First-principles data

Compound & System & Functional & Remark & Segregation energy from a substitutional site in bulk CoSi2 (negative if bound) [eV] \\
\hline
Ag replacing Si at the Σ11 (113)[1$\bar{1}$0] STGB in fluorite-structure CoSi$_2$ & substituting on the most open Si site, one solute atom per 0.94 nm² & r2SCAN meta-GGA & not checked against measurements & -1.50 \\